Simulation summary

With r²SCAN, we obtain for polar orthorhombic (Pca21) ZrO$_{2}$ with Sc on 12.5% of the cation sites and compensating vacancies on 3.12% of the O sites (film orientation (001), biaxial strain 0%, alloy model: one Zr$_{28}$Sc$_{4}$O$_{62}$ SQS, domain state: single, tensor axes: 1 = long axis, 3 = P direction from the fluorite reference) (remark: not checked against measurements) an elastic constant C$_{11}$ of 313 GPa, an elastic constant C$_{22}$ of 381 GPa, an elastic constant C$_{33}$ of 394 GPa, an elastic constant C$_{23}$ of 129 GPa, an elastic constant C$_{13}$ of 99 GPa and an elastic constant C$_{12}$ of 128 GPa.